Calculations on Pd4Mg3In5 (P-43m) with DFT-PBEsol yield a lowest Γ-point phonon frequency excluding acoustic modes (imaginary reported as negative) of 82.13 cm^-1.